Computed values

formula, space group, case, functional, remark, E_f [eV atom⁻¹], measured
Ba2Y2Si2O, I4/mmm, -, MACE-MPA-0+D3(BJ) (machine-learned potential), -, -1.33, -
ordered YAs0.5Sb0.5, P3m1, -, DFT (PBEsol), -, -1.31, -
CoIrAl2, I4/mmm, -, PET-OMat-S (machine-learned potential), -, -0.78, -
Pt3Ni2GeSi4, Amm2, -, SevenNet-0 (machine-learned potential), doubtful: it relaxed to a cell whose proportions differ from the given one's by over 8%, -0.45, -
Ca2CoNi3P4, P-4m2, -, DFT (PBEsol), -, -0.88, -
RuNiAl2, P4/mmm, -, DFT (r2SCAN), -, -0.79, -
MgHg2Te3, P-3m1, -, r2SCAN+rVV10, -, -0.32, -
Cu2Sc3AlO8, R-3m, -, DFT (PBEsol), -, -2.52, -
Mg3InN3, P6_3/mmc, -, PET-OMat-S (machine-learned potential), -, -0.39, -
ordered Mg0.75Cd0.25O, R-3m, -, DFT (PBEsol), -, -2.35, -
delafossite cuprous ferrite, -, -, MS0, doubtful: it includes the strain energy of another functional's geometry, -1.10, "formation enthalpy -127.3 kcal/mol, or -1.38 eV/atom (single crystal, 298 K)"
silver aluminium sulfide (AgAlS2), Pna2_1, -, hybrid DFT (HSE06), -, -0.91, -
Sc6PSb5, C2/m, -, BEEF-vdW, doubtful: it includes the strain energy of another functional's geometry, -0.97, -
Ti8Co3Cu5, P4mm, -, SevenNet-0 (machine-learned potential), -, -0.18, -
InGa2NAsP, Pm, "Pm ordered phase, 67% dissimilar pairs", rMS-RPBEl, doubtful: it includes the strain energy of another functional's geometry, -0.13, -
Pd2Cd, C2/m, -, DFT (r2SCAN), -, -0.37, -